DFT-PBEsol run on Ca2Pd3 (space group P4/mbm) (remark: doubtful) finished: density of states within about 0.2 eV of the Fermi level = 0.341 states/eV per atom